First-principles data

compound  symmetry  theory  hole effective mass (harmonic mean over directions) [m₀]  G_VRH [GPa]  Hill-averaged Young's modulus [GPa]  elastic constant C11 [GPa]  elastic constant C12 [GPa]
LaH2Cl  R-3m  rev-vdW-DF2  0.531  20.49  51.25  114.8  32.95